Calculated properties

formula; case; theory; remark; result
amorphous In-Ga oxide (In:Ga = 2:1); "O atom (bonded to 2 In and 1 Ga; 3.20 Å from the defect) at an O vacancy holding one H (charge +1; as H on metal; the missing O was bonded to 4 In; nearest metals In at 2.2 Å, In at 2.2 Å, In at 2.4 Å, In at 2.6 Å and In at 3.6 Å)"; LAK on r2SCAN geometries; "such values missed their lab check; a learned potential made the glass"; ¹⁷O NMR quadrupolar coupling parameter C_Q 3.55 MHz
a-InZnO (In:Zn = 1:2); "O atom (bonded to 2 In and 2 Zn; to 2 In and 1 Zn without the defect; 3.38 Å from the defect) at interstitial H (charge -1; as a hydroxyl; nearest metals Zn at 2.5 Å, Zn at 2.6 Å, Zn at 2.7 Å, Zn at 2.8 Å and Zn at 2.9 Å)"; HSE06 on r2SCAN geometries; "such values missed their lab check; a learned potential made the glass; it may ionize in a larger cell; metals trap two of the electrons, and in HSE06 such forms are almost never as stable as charge +1; includes a lasting rearrangement of the glass"; ¹⁷O NMR quadrupolar coupling parameter C_Q 2.15 MHz
a-InGaO (In:Ga = 3:1); O atom (bonded to 2 In and 1 Ga at 1.89 to 2.11 Å), defect-free, quenched sample 8; LAK on r2SCAN geometries; "such values missed their lab check; a learned potential made the glass"; ¹⁷O NMR quadrupolar coupling parameter C_Q 3.93 MHz
amorphous In-Ga-Zn oxide (In:Ga:Zn = 2:1:3); "O atom (bonded to 2 In and 2 Zn; 2.68 Å from the defect) at an O vacancy (charge 0; the missing O was bonded to 2 In and 2 Zn; nearest metals In at 1.6 Å, Zn at 1.8 Å, In at 2.3 Å, Zn at 2.5 Å and Zn at 3.4 Å)"; HSE06 on r2SCAN geometries; "such values missed their lab check; a learned potential made the glass"; ¹⁷O NMR quadrupolar coupling parameter C_Q -1.36 MHz
a-In–Ga–Zn–O with cation ratio In:Ga:Zn = 2:3:1; O atom (bonded to 1 In, 1 Ga and 1 Zn at 1.86 to 2.13 Å), defect-free, quenched sample 6; LAK on r2SCAN geometries; "such values missed their lab check; a learned potential made the glass"; ¹⁷O NMR quadrupolar coupling parameter C_Q -1.86 MHz
amorphous In-Ga oxide (In:Ga = 1:2); "O atom (bonded to 3 In and 1 Ga; 3.94 Å from the defect) at interstitial H (charge +1; as a hydroxyl; nearest metals Ga at 2.3 Å, In at 2.7 Å, Ga at 3.1 Å, In at 3.3 Å and Ga at 3.3 Å)"; DFT-r2SCAN; "such values missed their lab check; a learned potential made the glass"; "¹⁷O NMR quadrupolar coupling parameter C_Q 3.58 MHz; asymmetry parameter of the nuclear quadrupole interaction 0.23"
amorphous InGaZnO4 (cooled at 3 K/ps); "O atom (bonded to 1 In, 1 Ga and 1 Zn; 2.73 Å from the defect) at an O vacancy holding two H (charge +2; as one H on metal and a hydroxyl; the missing O was bonded to 2 In and 2 Zn; nearest metals In at 2.1 Å, In at 2.1 Å, Zn at 2.2 Å, Zn at 2.5 Å and Ga at 3.4 Å)"; LAK on r2SCAN geometries; "such values missed their lab check; a learned potential made the glass"; ¹⁷O NMR quadrupolar coupling parameter C_Q 4.23 MHz
amorphous In-Ga-Zn oxide (In:Ga:Zn = 5:1:3); "O atom (bonded to 2 In and 1 Zn; 2.89 Å from the defect) at an O vacancy holding one H (charge +1; as H on metal; the missing O was bonded to 3 In and 1 Zn; nearest metals Zn at 1.9 Å, In at 2.1 Å, In at 2.2 Å, In at 2.8 Å and Zn at 3.0 Å)"; DFT-r2SCAN; "such values missed their lab check; a learned potential made the glass"; "¹⁷O NMR quadrupolar coupling parameter C_Q 4.84 MHz; asymmetry parameter of the nuclear quadrupole interaction 0.53"
a-InZnO (In:Zn = 2:1); "O atom (neighbours Zn at 2.04 Å (which has 4 O), In at 2.15 Å (6 O), In at 2.17 Å (5 O), In at 2.42 Å (6 O); 3.99 Å from the defect) at an O vacancy holding one H (charge +1; as H on metal; the missing O was bonded to 3 In; nearest metals In at 2.1 Å, In at 2.2 Å, In at 2.5 Å, Zn at 3.1 Å and Zn at 3.1 Å)"; LAK on r2SCAN geometries; "such values missed their lab check; a learned potential made the glass"; "¹⁷O NMR quadrupolar coupling parameter C_Q 1.41 MHz; asymmetry parameter of the nuclear quadrupole interaction 0.69"
a-GaZnO (Ga:Zn = 2:1); O atom (bonded to 2 Ga and 1 Zn at 1.82 to 2.04 Å), defect-free, quenched sample 6; LAK on r2SCAN geometries; "such values missed their lab check; a learned potential made the glass"; ¹⁷O NMR quadrupolar coupling parameter C_Q 4.79 MHz
amorphous In-Zn oxide (In:Zn = 1:5); "O atom (bonded to 4 Zn; 3.76 Å from the defect) at an O vacancy (charge +2; the missing O was bonded to 4 Zn; nearest metals Zn at 2.1 Å, Zn at 2.4 Å, Zn at 2.5 Å, Zn at 3.1 Å and Zn at 3.2 Å)"; LAK on r2SCAN geometries; "such values missed their lab check; a learned potential made the glass; includes a lasting rearrangement of the glass"; ¹⁷O NMR quadrupolar coupling parameter C_Q -2.40 MHz
amorphous In-Ga-Zn oxide (In:Ga:Zn = 3:1:1); "O atom (bonded to 1 In, 1 Ga and 1 Zn; 3.91 Å from the defect) at interstitial H (charge -1; as a hydroxyl; nearest metals Ga at 2.4 Å, Zn at 2.5 Å, In at 2.6 Å, In at 2.8 Å and In at 2.9 Å)"; DFT-r2SCAN; "such values missed their lab check; a learned potential made the glass; it may ionize in a larger cell; metals trap two of the electrons, and in HSE06 such forms are almost never as stable as charge +1; includes a lasting rearrangement of the glass"; "¹⁷O NMR quadrupolar coupling parameter C_Q 4.96 MHz; asymmetry parameter of the nuclear quadrupole interaction 0.27"
a-InZnO (In:Zn = 5:1); "O atom (bonded to 3 In and 1 Zn; 2.94 Å from the defect) at interstitial H (charge -1; as a hydroxyl; nearest metals Zn at 2.4 Å, Zn at 2.4 Å, Zn at 2.5 Å, In at 2.5 Å and In at 3.1 Å)"; LAK on r2SCAN geometries; "such values missed their lab check; a learned potential made the glass; metals trap two of the electrons, and in HSE06 such forms are almost never as stable as charge +1; includes a lasting rearrangement of the glass"; ¹⁷O NMR quadrupolar coupling parameter C_Q -3.16 MHz
amorphous In-Ga-Zn oxide (In:Ga:Zn = 1:1:2); "O atom (bonded to 4 Zn; 3.16 Å from the defect) at interstitial H (charge -1; as a hydroxyl; nearest metals Zn at 2.4 Å, In at 2.6 Å, In at 2.7 Å, Ga at 2.9 Å and Zn at 2.9 Å)"; LAK on r2SCAN geometries; "such values missed their lab check; a learned potential made the glass; it may ionize in a larger cell; metals trap two of the electrons, and in HSE06 such forms are almost never as stable as charge +1; includes a lasting rearrangement of the glass"; ¹⁷O NMR quadrupolar coupling parameter C_Q -2.68 MHz
amorphous Ga-Zn oxide (Ga:Zn = 1:1); O atom (bonded to 1 Ga and 3 Zn at 1.84 to 2.10 Å), defect-free, quenched sample 6; r2SCAN with semicore states; "such values missed their lab check; a learned potential made the glass"; ¹⁷O NMR quadrupolar coupling parameter C_Q -1.49 MHz
a-GaZnO (Ga:Zn = 1:2); "O atom (neighbours Ga at 1.78 Å (which has 3 O), Zn at 1.94 Å (4 O), Zn at 2.05 Å (4 O); 2.56 Å from the defect) at an O vacancy (charge +2; the missing O was bonded to 1 Ga and 2 Zn; nearest metals Zn at 2.1 Å, Zn at 2.1 Å, Ga at 2.5 Å, Zn at 2.9 Å and Zn at 3.3 Å)"; HSE06 on r2SCAN geometries; "such values missed their lab check; a learned potential made the glass; includes a lasting rearrangement of the glass"; "¹⁷O NMR quadrupolar coupling parameter C_Q 3.86 MHz; asymmetry parameter of the nuclear quadrupole interaction 0.54"